Computed values

With WC, we obtain for tetragonal Ge<sub>2</sub>SiTa (P-4m2, no. 115) (remark: doubtful: it includes the strain energy of another functional's geometry) an energy of mixing from SiGe and TaGe in the F-43m structure of 151.6 meV/atom.